[DFT-r2SCAN] alpha-quartz silica in P3221, pair made of a C dopant on a Si site and a S dopant on an O site, q = 0 (remark: such values missed their lab check): initial-state O 1s core-level binding energy shift relative to the pristine crystal for an atom 3.7 Å from the defect center = -0.03 eV, initial-state O 1s core-level binding energy shift relative to the pristine crystal for an atom 3.9 Å from the defect center = 0.00 eV, initial-state O 1s core-level binding energy shift relative to the pristine crystal for an atom 4.0 Å from the defect center = 0.14 eV
[r²SCAN-D4//ωB97X-D3(BJ)] dissociative ionization of gaseous MoO2F2 into MoO2F + F⁺ + 2 e⁻ by electron impact (remark: not checked against measurements): thermochemical onset at 0 K = 23.32 eV
[DFT-HSE06] wurtzite GaN in P63mc, Co on Ga's site, charge 0, spin 2, about Cs symmetry, nucleus: Ga with 4 N at 1.94 to 1.96 Å, 3.18 Å from the atom with the most spin (remark: the isotropic part lacks core polarization): ⁶⁹Ga isotropic hyperfine coupling = 3.33 MHz, ⁶⁹Ga anisotropic hyperfine parameter b (A∥ = a + 2b) = 1.30 MHz
[BEEF-vdW on rev-vdW-DF2 geometries] bare W(110) substrate, ordered monolayer of the phosphonic acid C11H25O4P (R-PO(OH)2 → RPO3H* + ½ H2, R = 11-hydroxyundecyl), grafting density 4.04 molecules/nm², 2 per simulation cell (remark: this kind of calculation missed its lab check; such changes were mostly too negative): work function change upon coating = -2.95 eV
[LAK + Boltzmann transport with a constant mean free path] KB6 (potassium hexaboride) in Pm-3m, r2SCAN-relaxed structure (remark: the same calculation in r2SCAN missed its lab check): Hall carrier density at 295 K from the absolute value of the average Hall coefficient = 1.83 ×10²² cm⁻³, Hall mobility at 295 K normalized to a 1 nm mean free path = 1.94 cm2/V·s
[binary-encounter-Bethe (BEB) theory on Hartree-Fock orbitals with an ωB97M-V threshold] gaseous LaCl2(OiPr), name: dichloro(isopropoxo)lanthanum (remark: not checked against measurements; Hartree-Fock's electronic state may differ from DFT's): total ionisation cross section σ_ion for 70 eV electrons = 20.5 Å², total ionisation cross section σ_ion for 100 eV electrons = 19.9 Å², total ionisation cross section σ_ion for 200 eV electrons = 15.8 Å², total ionisation cross section σ_ion for 500 eV electrons = 9.23 Å², total ionisation cross section σ_ion for 1000 eV electrons = 5.58 Å²
[DFT-r2SCAN] NbRuP in Pnma, axes b < a < c: lattice constant a = 6.343 Å, lattice parameter b = 3.719 Å, c-axis lattice parameter = 7.167 Å
[harmonic transition-state theory on rev-vdW-DF2] *CH3CH2NHCH3 → *CH3CHNHCH3 + *H over Ru(0001) (remark: this method missed its lab check on barriers): 200 °C forward rate constant, log10(k/s⁻¹) = 8.3, 300 °C forward rate constant, log10(k/s⁻¹) = 9.1, 400 °C forward rate constant, log10(k/s⁻¹) = 9.7, log10 of the reverse rate constant in s⁻¹ at 300 °C, per site at unit coverages = 5.3, log10 of the reactive sticking coefficient at 300 °C = 0.0
[r²SCAN+rVV10] short-circuited capacitor of tetragonal P4mm BaTiO3(001) with Ru-terminated RuAl(001) electrodes, 16 cation planes thick, ending in TiO2 below and BaO above, CsCl-type RuAl strained to fit the film, abrupt single-domain model, polarized away from the top interface, planes counted from the interface that the polarization points away from (remark: not checked against measurements; the electrode is strained by up to 5.9%): PDOS of cation plane 13 at the Fermi level = 0.00071 per eV per cation, PDOS of cation plane 14 at the Fermi level = 0.049 per eV per cation, PDOS of cation plane 15 at the Fermi level = 0.015 per eV per cation, PDOS of cation plane 16 at the Fermi level = 0.16 per eV per cation
[r²SCAN+rVV10] β-Si3N4(0001) (NH2: 6.0 nm⁻², NH: 6.0 nm⁻²), etch step (*N)2(*NH)Si(OH) + HF(g) → (*N)(*NH)SiF(OH) + *NH (HF breaking the Si-N back bond (to *N)), 1.50 nm² supercell: length of the newly formed Si–F bond in the product = 1.61 Å, length of the newly formed N–H bond in the product = 1.02 Å
[LC-ωPBE-D3(BJ)/SMD//B3LYP-D4] aqueous Si(OSiH3)2(OH)-NHSiH3 + H3PO4 reaction (Si–N cleavage, silicon oxynitride cluster model), 3 extra explicit H2O, [etchant] = 1 M, associative pathway (remark: this method missed its lab check; the change with temperature is unreliable; ωB97M-V's Si-N barriers are far below those from measured etch rates): per-bond log10 TST rate (rate in s⁻¹) for 1 M etchant at T = 80 °C = 5.6, per-bond log10 TST rate (rate in s⁻¹) for 1 M etchant at T = 160 °C = 5.0
[DFT-r2SCAN] Cl substituting for Co at the coincidence interface of Si-terminated CoSi2(111) with N-terminated WC-type TaN(0001), solute substitution for Co at a distance of 1.5 Å from the interface plane, one solute per 0.86 nm², 7:12 surface-cell coincidence, 10.9° rotation, strain on TaN -2.2% and -2.2% (remark: not checked against measurements; an idealized interface, with no sites tried inside the TaN; a lower structure may exist; the clean interface may be only metastable): segregation energy from substitutional solution in the CoSi2 bulk (negative when the solute is bound) = -1.21 eV
[HSE06+rVV10 on r²SCAN+rVV10 geometries] one indium atom on a free-standing graphene sheet with a double-vacancy defect (remark: not checked against measurements; leaving the opening costs more): Eb for penetration through the sheet, from the most stable site = 1.27 eV
[r²SCAN+rVV10] adsorbate-free Mo(110), O atom (bonded to C, and to 2 Mo of the surface) of intact adsorbed hexafluoroacetylacetone (enol), surface coverage 0.89 nm⁻²: bond distance R(O–C) = 1.41 Å, shortest O–Mo bond length to the surface = 2.10 Å, length of the longest bond from oxygen to surface molybdenum = 2.20 Å, perpendicular height above the outermost heavy atom of the adsorbate-free substrate = 1.7 Å
[r²SCAN with semicore states] InGaZnO4 (amorphous, quench rate = 270 K/ps), O atom (bonded to 3 Ga at 1.85 to 1.99 Å), quenched sample no. 6, free of defects (remark: such values missed their lab check; a learned potential made the glass): ¹⁷O quadrupolar coupling constant C_Q = 3.87 MHz
[ωB97M-V//ωB97X-D3(BJ)] dissociative electron attachment to gas-phase CuFCl yielding Cl⁻ and CuF (remark: not checked against measurements): thermochemical onset at 0 K = -0.70 eV
[DFT-r2SCAN] Ta2N (ditantalum nitride) in P-31m: average Bader atomic charge, Ta = 0.93 e, average Bader atomic charge, N = -1.86 e
[r²SCAN+rVV10] tetragonal (P4mm) PbZr0.5Ti0.5O3(001) sandwiched between IrO2-terminated SrIrO3(001) electrodes under short-circuit conditions, 17 cation planes thick, ending in PbO, ordered alloy, cubic perovskite SrIrO3 strained to fit the film, abrupt single-domain model, planes counted from the interface that the polarization points away from (remark: not checked against measurements): PDOS of cation plane 13 at the Fermi level = 8.9e-05 per eV per cation, PDOS of cation plane 14 at the Fermi level = 0.00042 per eV per cation, PDOS of cation plane 15 at the Fermi level = 0.0038 per eV per cation, PDOS of cation plane 16 at the Fermi level = 0.023 per eV per cation, PDOS of cation plane 17 at the Fermi level = 0.12 per eV per cation
[ωB97M-V without VV10//ωB97X-D3(BJ)] gaseous BMeBr, name: bromo(methyl)boron: total dipole moment = 1.39 D
[PBEsol on r²SCAN geometries] Al2O3 (alumina), recoiling O atom, corundum-type, 4-fold Al coordination, 190-atom cell, T = 0 K, single 24.8 eV recoil event along [-0.77 -0.23 1 0.05], 53° from the vector to a bonded neighbor, aimed to pass 0.6 Å from the O atom 2.5 Å ahead (remark: not checked against measurements): max. PE over trajectory frames (perfect lattice taken as zero) = 19.02 eV
[PBE0-D3(BJ)//ωB97X-D3(BJ)] gas-phase dissociative ionization e⁻ + GeHMe → GeH⁺ + CH3 + 2 e⁻ (remark: not checked against measurements): thermochemical onset at 0 K = 10.49 eV
[harmonic transition-state theory on rev-vdW-DF2] reaction Rh(MeCp)* → Rh(cyclo[C(CH2)CHCHCHCH])* + H* on Rh(211) (remark: this method missed its lab check on barriers): 200 °C forward rate constant, log10(k/s⁻¹) = 8.4, 300 °C forward rate constant, log10(k/s⁻¹) = 9.2, 400 °C forward rate constant, log10(k/s⁻¹) = 9.8, log10 of the reverse rate constant in s⁻¹ at 300 °C, per site at unit coverages = 5.4
[r²SCAN with HSE06 band edges] Al7InN8 in Cm, Mn dopant on an Al site, alloy with ordered site occupancy, 4b crystallographic site with 4 adjacent nitrogen atoms, 1.90 Å away on average (remark: less sure for a partly filled d or f shell; the host's gap may be too narrow; this method missed its lab check): ε(+2/+1) − Ev = 0.93 eV, Ec − ε(+2/+1) = 3.61 eV, ε(+1/0) − Ev = 1.56 eV, donor ionization energy (+1/0) = 2.97 eV, acceptor ionization energy (0/−1) = 2.59 eV, Ec − ε(0/−1) = 1.94 eV
[CCSD(T)//ωB97X-D3(BJ)] dissociative ionization of gaseous WFCl2 into WCl2 + F⁺ + 2 e⁻ by electron impact (remark: not checked against measurements; a ground state's spin is unsure): thermochemical onset at 0 K = 23.01 eV
[ωB97M-V//ωB97X-D3(BJ)] gas-phase dissociative ionization e⁻ + PdCp(OH) → PdCp⁺ + OH + 2 e⁻ (remark: not checked against measurements; a ground state's spin is unsure): thermochemical onset at 0 K = 9.49 eV
[DFT-r2SCAN] a-InZnO (In:Zn = 2:1), O atom (bonded to 3 In and 1 Zn; 3.59 Å from the defect) at an O vacancy holding one H (charge +1; as H on metal; the missing O was bonded to 3 In and 1 Zn; nearest metals Zn at 2.2 Å, In at 2.2 Å, In at 2.3 Å, In at 2.3 Å and Zn at 3.4 Å) (remark: not checked against measurements; a learned potential made the glass; without the cell's charged background, about 0.2 eV higher per unit of positive charge; with the core hole its sign may differ): initial-state oxygen 1s core-electron binding energy minus its mean value in the film without defects = 0.22 eV, initial-state O 1s core-level binding energy shift relative to the same atom in the defect-free structure = 0.14 eV
[TASK] near-interface V_O, SiO2 on Si-strained Si0.5Ge0.5(001), within a-SiO2, 2.7 Å beyond interface 1, first shell of 2 Si (remark: one site in one model; not converged with the cell's size; the same calculation in HSE06 missed its lab check): effective correlation energy U (negative for negative-U behavior), charge state +1 = -2.21 eV
[rev-vdW-DF2] Ag in place of one Ni atom 1.7 Å below the Ni/Si-terminated NiSi(111) surface, axes b < a < c (remark: this method missed its lab check on pure metals; metastable, as the impurity lies lower away from the site): formation energy of substitutional Ag on the Ni site, referenced to solid Ag and ferromagnetic solid Ni = 2.03 eV, E_seg (vs. equivalent site 4.0 Å deep, negative when this site is preferred) = -0.28 eV
[HSE06+rVV10 on r²SCAN+rVV10 geometries] Ir adatom on a free-standing 1T-PtS2 monolayer with a nearest-neighbour S divacancy across the layer, one vacancy in the top and one in the bottom face (remark: the same calculation in r2SCAN+rVV10 missed its lab check; the empty opening is metastable): ΔETS for atom permeation, referenced to the gas-phase atom = -3.81 eV, transition-state energy of through-layer migration, adatom on the pristine layer as reference = -0.71 eV
[one-shot HSE06 on r²SCAN+rVV10 orbitals and geometries] a free-standing (111) film of 5 cation layers cut from cubic (fluorite, Fm-3m) CeO2, with 3 H2O taken up on each face per 51 Å² cell (remark: not checked against measurements; sensitive to the arrangement of H; one-shot gaps come out too wide in this compound; the k-mesh can miss a band edge): χ (face with higher E_vac) = 2.70 eV, lower-vacuum-level-side electron affinity = 2.27 eV, calculated band gap Eg (counting any surface states) = 4.40 eV
[PBEsol on rescaled r²SCAN geometries] NiAl (nickel monoaluminide) in Pm-3m, F trapped at a vacancy of Al (remark: not checked against measurements; the lone vacancy reconstructs, with one Ni atom moved from its own site to a site of Al): log₁₀ cv for 50% F trapping at 100 °C (cv in vacancies per host atom) = -28.1, log₁₀ cv for 50% F trapping at 400 °C (cv in vacancies per host atom) = -15.8, log₁₀ cv for 50% F trapping at 800 °C (cv in vacancies per host atom) = -10.1
[detailed balance with unit sticking on rev-vdW-DF2] CH3C(CH3)O/Al3Ti(110) (Al-terminated) (remark: this method missed its lab check on binding energies): lg(k_des/s⁻¹) at T = 200 °C = 6.3, lg(k_des/s⁻¹) at T = 300 °C = 8.4, lg(k_des/s⁻¹) at T = 400 °C = 9.9